Computed values

Formula  System  Functional  Remark  Result
an isolated pair of neutral Ta and Au atoms  lowest electronic state found, spin-unrestricted  scalar-relativistic LDA  unlike r2SCAN's  number of unpaired electrons (n$_{α}$ − n$_{β}$) at r = 0.6 Å 0.00; number of unpaired electrons (n$_{α}$ − n$_{β}$) at r = 1.6 Å 2; number of unpaired electrons (n$_{α}$ − n$_{β}$) at r = 1.8 Å 2; number of unpaired electrons (n$_{α}$ − n$_{β}$) at r = 2 Å 2
an isolated pair of neutral K and Zr atoms  lowest electronic state found, spin-unrestricted  scalar-relativistic ωB97M-V  unlike r2SCAN's  number of unpaired electrons (n$_{α}$ − n$_{β}$) at r = 0.25 Å 3; number of unpaired electrons (n$_{α}$ − n$_{β}$) at r = 0.8 Å 1; number of unpaired electrons (n$_{α}$ − n$_{β}$) at r = 1.2 Å 3
two-atom system of uncharged O and Cu in free space  unrestricted formalism, lowest electronic state obtained  scalar-relativistic r2SCAN  -  number of unpaired electrons (n$_{α}$ − n$_{β}$) at r = 1.5 Å 1
two-atom system of uncharged Sb and Hf in free space  unrestricted formalism, lowest electronic state obtained  scalar-relativistic ωB97M-V  unlike r2SCAN's  number of unpaired electrons (n$_{α}$ − n$_{β}$) at r = 1.4 Å 1
an isolated pair of neutral Cr and Hg atoms  lowest electronic state found, spin-unrestricted  scalar-relativistic LDA  unlike r2SCAN's  number of unpaired electrons (n$_{α}$ − n$_{β}$) at r = 1.2 Å 2; number of unpaired electrons (n$_{α}$ − n$_{β}$) at r = 1.3 Å 4; number of unpaired electrons (n$_{α}$ − n$_{β}$) at r = 1.5 Å 4
two-atom system of uncharged B and Cs in free space  unrestricted formalism, lowest electronic state obtained  scalar-relativistic Hartree-Fock  unlike r2SCAN's  number of unpaired electrons (n$_{α}$ − n$_{β}$) at r = 0.3 Å 2; number of unpaired electrons (n$_{α}$ − n$_{β}$) at r = 0.6 Å 4; number of unpaired electrons (n$_{α}$ − n$_{β}$) at r = 0.7 Å 2
an isolated pair of neutral Hf and Os atoms  lowest electronic state found, spin-unrestricted  scalar-relativistic LDA  unlike r2SCAN's  number of unpaired electrons (n$_{α}$ − n$_{β}$) at r = 0.8 Å 0.00
two-atom system of uncharged Fe and Sn in free space  unrestricted formalism, lowest electronic state obtained  scalar-relativistic r2SCAN  spin-contaminated, so the true ground state's may differ  number of unpaired electrons (n$_{α}$ − n$_{β}$) at r = 0.3 Å 0.00; number of unpaired electrons (n$_{α}$ − n$_{β}$) at r = 1.4 Å 2; number of unpaired electrons (n$_{α}$ − n$_{β}$) at r = 1.5 Å 2; number of unpaired electrons (n$_{α}$ − n$_{β}$) at r = 1.6 Å 2; number of unpaired electrons (n$_{α}$ − n$_{β}$) at r = 1.8 Å 2; number of unpaired electrons (n$_{α}$ − n$_{β}$) at r = 2 Å 2
two-atom system of uncharged Cu and Ir in free space  unrestricted formalism, lowest electronic state obtained  scalar-relativistic r2SCAN  -  number of unpaired electrons (n$_{α}$ − n$_{β}$) at r = 0.35 Å 0.00; number of unpaired electrons (n$_{α}$ − n$_{β}$) at r = 0.4 Å 0.00; number of unpaired electrons (n$_{α}$ − n$_{β}$) at r = 0.45 Å 0.00; number of unpaired electrons (n$_{α}$ − n$_{β}$) at r = 0.5 Å 0.00; number of unpaired electrons (n$_{α}$ − n$_{β}$) at r = 0.6 Å 0.00; number of unpaired electrons (n$_{α}$ − n$_{β}$) at r = 0.7 Å 0.00
two-atom system of uncharged As and Ba in free space  unrestricted formalism, lowest electronic state obtained  scalar-relativistic MP2  unlike r2SCAN's  number of unpaired electrons (n$_{α}$ − n$_{β}$) at r = 0.7 Å 1
two-atom system of uncharged Sr and Re in free space  unrestricted formalism, lowest electronic state obtained  scalar-relativistic MP2  unlike r2SCAN's  number of unpaired electrons (n$_{α}$ − n$_{β}$) at r = 2.6 Å 5
two-atom system of uncharged Ti and In in free space  unrestricted formalism, lowest electronic state obtained  scalar-relativistic r2SCAN  -  number of unpaired electrons (n$_{α}$ − n$_{β}$) at r = 1.3 Å 5; number of unpaired electrons (n$_{α}$ − n$_{β}$) at r = 1.4 Å 5; number of unpaired electrons (n$_{α}$ − n$_{β}$) at r = 1.5 Å 5; number of unpaired electrons (n$_{α}$ − n$_{β}$) at r = 1.6 Å 3; number of unpaired electrons (n$_{α}$ − n$_{β}$) at r = 2 Å 5; number of unpaired electrons (n$_{α}$ − n$_{β}$) at r = 2.2 Å 5
two-atom system of uncharged Na and Zn in free space  unrestricted formalism, lowest electronic state obtained  scalar-relativistic r2SCAN  -  number of unpaired electrons (n$_{α}$ − n$_{β}$) at r = 2.8 Å 1
two-atom system of uncharged He and La in free space  unrestricted formalism, lowest electronic state obtained  scalar-relativistic r2SCAN  spin-contaminated, so the true ground state's may differ  number of unpaired electrons (n$_{α}$ − n$_{β}$) at r = 0.1 Å 1; number of unpaired electrons (n$_{α}$ − n$_{β}$) at r = 0.125 Å 1; number of unpaired electrons (n$_{α}$ − n$_{β}$) at r = 0.4 Å 1; number of unpaired electrons (n$_{α}$ − n$_{β}$) at r = 0.45 Å 1
two-atom system of uncharged Zr and In in free space  unrestricted formalism, lowest electronic state obtained  scalar-relativistic r2SCAN  -  number of unpaired electrons (n$_{α}$ − n$_{β}$) at r = 0.7 Å 3; number of unpaired electrons (n$_{α}$ − n$_{β}$) at r = 0.8 Å 3; number of unpaired electrons (n$_{α}$ − n$_{β}$) at r = 0.9 Å 3; number of unpaired electrons (n$_{α}$ − n$_{β}$) at r = 1 Å 3; number of unpaired electrons (n$_{α}$ − n$_{β}$) at r = 1.1 Å 3; number of unpaired electrons (n$_{α}$ − n$_{β}$) at r = 1.2 Å 5
an isolated pair of neutral V and Ge atoms  lowest electronic state found, spin-unrestricted  scalar-relativistic r2SCAN  spin-contaminated, so the true ground state's may differ  number of unpaired electrons (n$_{α}$ − n$_{β}$) at r = 1.8 Å 3; number of unpaired electrons (n$_{α}$ − n$_{β}$) at r = 2 Å 3; number of unpaired electrons (n$_{α}$ − n$_{β}$) at r = 2.2 Å 3
two-atom system of uncharged Cr and Au in free space  unrestricted formalism, lowest electronic state obtained  scalar-relativistic r2SCAN  -  number of unpaired electrons (n$_{α}$ − n$_{β}$) at r = 0.7 Å 3; number of unpaired electrons (n$_{α}$ − n$_{β}$) at r = 0.8 Å 3; number of unpaired electrons (n$_{α}$ − n$_{β}$) at r = 0.9 Å 3; number of unpaired electrons (n$_{α}$ − n$_{β}$) at r = 1 Å 3; number of unpaired electrons (n$_{α}$ − n$_{β}$) at r = 1.1 Å 3; number of unpaired electrons (n$_{α}$ − n$_{β}$) at r = 1.2 Å 3
two-atom system of uncharged Ar and V in free space  unrestricted formalism, lowest electronic state obtained  scalar-relativistic r2SCAN  -  number of unpaired electrons (n$_{α}$ − n$_{β}$) at r = 0.2 Å 1; number of unpaired electrons (n$_{α}$ − n$_{β}$) at r = 0.25 Å 3; number of unpaired electrons (n$_{α}$ − n$_{β}$) at r = 0.3 Å 1; number of unpaired electrons (n$_{α}$ − n$_{β}$) at r = 0.35 Å 3; number of unpaired electrons (n$_{α}$ − n$_{β}$) at r = 0.4 Å 3; number of unpaired electrons (n$_{α}$ − n$_{β}$) at r = 0.45 Å 1
an isolated pair of neutral S and Hf atoms  lowest electronic state found, spin-unrestricted  scalar-relativistic ωB97M-V  unlike r2SCAN's  number of unpaired electrons (n$_{α}$ − n$_{β}$) at r = 0.9 Å 0.00; number of unpaired electrons (n$_{α}$ − n$_{β}$) at r = 1.1 Å 2; number of unpaired electrons (n$_{α}$ − n$_{β}$) at r = 1.2 Å 2; number of unpaired electrons (n$_{α}$ − n$_{β}$) at r = 1.3 Å 0.00
two-atom system of uncharged Mg and Nb in free space  unrestricted formalism, lowest electronic state obtained  scalar-relativistic r2SCAN  spin-contaminated, so the true ground state's may differ  number of unpaired electrons (n$_{α}$ − n$_{β}$) at r = 1.4 Å 3; number of unpaired electrons (n$_{α}$ − n$_{β}$) at r = 1.6 Å 5; number of unpaired electrons (n$_{α}$ − n$_{β}$) at r = 1.8 Å 5; number of unpaired electrons (n$_{α}$ − n$_{β}$) at r = 2 Å 5; number of unpaired electrons (n$_{α}$ − n$_{β}$) at r = 2.2 Å 5; number of unpaired electrons (n$_{α}$ − n$_{β}$) at r = 2.4 Å 5
two-atom system of uncharged Lu and Hf in free space  unrestricted formalism, lowest electronic state obtained  scalar-relativistic r2SCAN  spin-contaminated, so the true ground state's may differ  number of unpaired electrons (n$_{α}$ − n$_{β}$) at r = 0.4 Å 1; number of unpaired electrons (n$_{α}$ − n$_{β}$) at r = 0.45 Å 1
two-atom system of uncharged C and Cu in free space  unrestricted formalism, lowest electronic state obtained  scalar-relativistic r2SCAN  -  number of unpaired electrons (n$_{α}$ − n$_{β}$) at r = 0.9 Å 3; number of unpaired electrons (n$_{α}$ − n$_{β}$) at r = 1 Å 3; number of unpaired electrons (n$_{α}$ − n$_{β}$) at r = 1.1 Å 3; number of unpaired electrons (n$_{α}$ − n$_{β}$) at r = 1.2 Å 3; number of unpaired electrons (n$_{α}$ − n$_{β}$) at r = 1.3 Å 3; number of unpaired electrons (n$_{α}$ − n$_{β}$) at r = 1.4 Å 3
an isolated pair of neutral Te and I atoms  lowest electronic state found, spin-unrestricted  scalar-relativistic LDA  unlike r2SCAN's  number of unpaired electrons (n$_{α}$ − n$_{β}$) at r = 0.35 Å 1; number of unpaired electrons (n$_{α}$ − n$_{β}$) at r = 0.7 Å 1; number of unpaired electrons (n$_{α}$ − n$_{β}$) at r = 0.9 Å 3
two-atom system of uncharged H and Na in free space  unrestricted formalism, lowest electronic state obtained  scalar-relativistic r2SCAN  -  number of unpaired electrons (n$_{α}$ − n$_{β}$) at r = 0.25 Å 0.00; number of unpaired electrons (n$_{α}$ − n$_{β}$) at r = 0.3 Å 0.00; number of unpaired electrons (n$_{α}$ − n$_{β}$) at r = 0.35 Å 0.00; number of unpaired electrons (n$_{α}$ − n$_{β}$) at r = 0.4 Å 0.00; number of unpaired electrons (n$_{α}$ − n$_{β}$) at r = 0.45 Å 0.00; number of unpaired electrons (n$_{α}$ − n$_{β}$) at r = 0.5 Å 0.00